Sr4N2HI [R-3m, no. 166] by GGA-PBEsol => E_f -1.0 eV/atom
Zn2Pb3STe4 [Cm, no. 8] by HSE => E_f -0.4 eV/atom
In3CuSb2Te2 [P-4m2, no. 115] by GGA-PBEsol => E_f -0.1 eV/atom
Al5CuCo [Cm, no. 8] by HSE (remark: doubtful: it includes the strain energy of another functional's geometry) => E_f -0.1 eV/atom